Q: What does r2SCAN meta-GGA give for WC-type niobium mononitride (P-6m2, hexagonal)?
A: The formation energy from the elements is -1.33 eV atom⁻¹.
Experimentally, NbN (hexagonal) has a formation enthalpy of -56.8 kcal/mol, or -1.23 eV/atom.

Q: What does DFT (PBEsol) give for trigonal Zn2SnS3 (P-3m1, trigonal)?
A: The formation energy from the elements is -0.50 eV atom⁻¹.

Task: estimate the DFT (PBEsol) result for monoclinic PdPtCo2O4 (C2/m, monoclinic).
Answer: formation energy from the elements -0.94 eV atom⁻¹

Task: estimate the DFT (PBE) result for tetragonal FeCoPdB (I-4, tetragonal).
Answer: formation energy from the elements -0.05 eV atom⁻¹

Q: What does r2SCAN meta-GGA give for monoclinic AuAg9InBi (Pm, monoclinic) (remark: doubtful: it includes the strain energy of another functional's geometry)?
A: The formation energy from the elements is 0.01 eV atom⁻¹.

Task: estimate the DFT-LDA result for rhombohedral ScAgS2 (R3m, rhombohedral) (remark: doubtful: it includes the strain energy of another functional's geometry).
Answer: formation energy from the elements -1.33 eV atom⁻¹

Q: What does RPBE give for monoclinic HgC2Se2 (Pc, monoclinic) (remark: doubtful: it includes the strain energy of another functional's geometry)?
A: The formation energy from the elements is 0.57 eV atom⁻¹.

Task: estimate the WC result for rhombohedral PbHfO2F2 (R3m, rhombohedral).
Answer: formation energy from the elements -2.93 eV atom⁻¹

Q: What does PET-OMat-S (machine-learned potential) give for orthorhombic GeMoCSn (Pmm2, orthorhombic)?
A: The formation energy from the elements is 0.64 eV atom⁻¹.

Task: estimate the SevenNet-0 (machine-learned potential) result for Ag4CuNiIn2 (Pmm2).
Answer: formation energy from the elements 0.01 eV atom⁻¹

Task: estimate the PET-OMAD-S (machine-learned potential) result for NbRu2Al (P4/mmm).
Answer: formation energy from the elements -0.57 eV atom⁻¹

Q: What does rev-vdW-DF2 give for Pb2SnI6 (P3m1)?
A: The formation energy from the elements is -0.90 eV atom⁻¹.

Q: What does DFT (PBEsol) give for a two-dimensional structure of PtSSe?
A: The formation energy from the elements is -0.37 eV atom⁻¹.

Task: estimate the PW91 result for SnSi9 (I-4m2).
Answer: formation energy from the elements 0.06 eV atom⁻¹

Q: What does PBE+D3(BJ) give for hexagonal ReSeTe (P-6m2, hexagonal)?
A: The formation energy from the elements is 0.07 eV atom⁻¹.

Task: estimate the PET-MAD-S 1.6 (machine-learned potential) result for monoclinic SiZr5N6 (C2/m, monoclinic).
Answer: formation energy from the elements -1.57 eV atom⁻¹

Task: estimate the DFT (PBE) result for trigonal TiW3Al2C2 (P-3m1, trigonal) (P-3m1 ordering, 17% unlike pairs) (remark: doubtful: it includes the strain energy of another functional's geometry).
Answer: formation energy from the elements -0.25 eV atom⁻¹

Task: estimate the PET-OMAD-S (machine-learned potential) result for tetragonal Pb2ZnS2Se (I-4m2, tetragonal).
Answer: formation energy from the elements -0.40 eV atom⁻¹

Q: What does DFT (PBE) give for monoclinic Mg2Cd3HgTe6 (Cm, monoclinic)?
A: The formation energy from the elements is -0.54 eV atom⁻¹.

Task: estimate the SevenNet-0 (machine-learned potential) result for trigonal EuSnNSb (P3m1, trigonal) (remark: doubtful: it relaxed to a cell whose proportions differ from the given one's by over 8%).
Answer: formation energy from the elements -0.09 eV atom⁻¹

Q: What does DFT (PBEsol) give for tetragonal PbHfO2S (P4/mmm, tetragonal)?
A: The formation energy from the elements is -2.00 eV atom⁻¹.

Q: What does DFT (PBEsol) give for hexagonal SrGaSn (P63/mmc, hexagonal)?
A: The formation energy from the elements is -0.59 eV atom⁻¹.

Task: estimate the SevenNet-l3i5 (machine-learned potential) result for trigonal NiPtAl3 (P3m1, trigonal).
Answer: formation energy from the elements -0.84 eV atom⁻¹

Task: estimate the DFT (PBE) result for hexagonal tungsten carbide (WC) (P63mc, hexagonal).
Answer: formation energy from the elements 0.42 eV atom⁻¹
In experiments on WC (P-6m2), the formation enthalpy is -38.07 kJ/mol (298 K).